Simulation summary

At the PBE+D3(BJ) level, GaTlSSe in P3m1 (remark: doubtful: the gap is so narrow that the bands may be inverted) shows an effective mass of electrons of 0.07 m₀.

According to PBE, cubic strontium zirconate (P = 7.5 GPa) has an effective mass of electrons of 0.49 m₀.

At the PBE level, ordered Hf₀.₅Ti₀.₅O₂ in Pnc2 (+1.2% equibiaxial strain in (001)) shows an effective mass of electrons of 1.95 m₀.

According to PBEsol, Ruddlesden–Popper Ti₂Sr₃O₇ in I4/mmm has an effective mass of electrons of 0.57 m₀.

According to PBEsol+D3(BJ), cubic lanthanum aluminate in Pm3̄m (+1.6% biaxial (001) strain at constant perpendicular cell length) has an effective mass of electrons of 0.51 m₀.

At the r2SCAN level, ordered Cd₀.₈Mg₀.₂Se in I4̄m2 shows an effective mass of electrons of 0.13 m₀.

According to PBEsol, SnGeSi₂O₈ in Immm (+2% uniaxial deformation along [100], cell otherwise fixed) has an effective mass of electrons of 0.28 m₀.

At the r2SCAN level, TiBaO₂S in P4/mmm shows an effective mass of electrons of 0.43 m₀.